* ZrNb3C2N2 (space group Pm), on the lattice of TaNb3C2N2: DFT (PBE) DOS within ~0.2 eV of E_F 0.531 states/eV per atom
* TiVCSi (space group R3m), at 6 GPa: revTPSS DOS within ~0.2 eV of E_F 0.772 states/eV per atom, ⟨v_F⟩ 2.876 10⁵ m/s
* A15 trichromium silicide, +4.5% shear strain between [110] and [001]: DFT (PBEsol) DOS within ~0.2 eV of E_F 0.685 states/eV per atom, E_strained − E_unstrained 11.00 meV per atom, σ_shear 6.979 GPa
* Sn2Cu2AuAg3 (space group Amm2), -0.75% biaxial strain in the (001) plane: DFT (PBE) DOS within ~0.2 eV of E_F 0.266 states/eV per atom, average in-plane stress (σ_xx + σ_yy)/2 (tensile > 0) -0.547 GPa
* Ni3CoGe2Si2 (space group Pm), +2.25% shear strain between [001] and [010]: AM05 DOS within ~0.2 eV of E_F 0.285 states/eV per atom
* ZnCo6GeC2 (space group P4/mmm), +1.6% biaxial strain in the (001) plane, other dimensions held: DFT (PBEsol) DOS within ~0.2 eV of E_F 0.633 states/eV per atom
* Ge2SiC (space group P-4m2), -1% biaxial strain in the (100) plane: PBEsol+D3(BJ) DOS within ~0.2 eV of E_F 0.057 states/eV per atom
* Tl2AgTiF6 (space group Fm-3m): DFT (PBEsol) DOS within ~0.2 eV of E_F 0.745 states/eV per atom, Hill-averaged shear modulus G_H 4.26 GPa, Hill-averaged Young's modulus 12.28 GPa, c11 55.30 GPa, c12 26.40 GPa, c44 1.26 GPa
* Al4PtCoRu2 (space group Cmmm): r2SCAN meta-GGA DOS within ~0.2 eV of E_F 0.347 states/eV per atom, spin polarization around the Fermi energy 2.05 %, max. atomic spin moment m_s 0.868 μB
* Fe2BiTiO6 (space group R3), -3% biaxial strain in the (11-20) plane, other dimensions held: DFT (PBEsol) DOS within ~0.2 eV of E_F 0.737 states/eV per atom, max. atomic spin moment m_s 3.390 μB, average in-plane stress (σ_xx + σ_yy)/2 (tensile > 0) -10.76 GPa
* NiRuHf2 (space group P4/mmm), +1% biaxial strain in the (001) plane: DFT (PBEsol) DOS within ~0.2 eV of E_F 0.697 states/eV per atom, average in-plane stress (σ_xx + σ_yy)/2 (tensile > 0) 2.979 GPa
* yttrium monoselenide (space group Fm-3m), on the lattice of YS: SCAN DOS within ~0.2 eV of E_F 0.419 states/eV per atom, ⟨v_F⟩ 9.789 10⁵ m/s
* RbB3C5 (space group Amm2): DFT (PBEsol) DOS within ~0.2 eV of E_F 0.183 states/eV per atom
* Cu3IrTi4 (space group P4/mmm): revPBE DOS within ~0.2 eV of E_F 1.230 states/eV per atom
* NiZrSi4 (space group R-3m), on the lattice of TiNiSi4: r2SCAN meta-GGA DOS within ~0.2 eV of E_F 0.223 states/eV per atom
* germanium carbide (space group P6_3/mmc): DFT (PBEsol) DOS within ~0.2 eV of E_F 0.264 states/eV per atom, ⟨v_F⟩ 6.728 10⁵ m/s, total energy with respect to the Cm structure 533.8 meV per atom